Simulation summary

Crystal & Symmetry & Theory & Computed energy band gap [eV] \\
\hline
Mg1 O2 Sr1 & No. 62 & hybrid DFT (HSE06) & 5.25 \\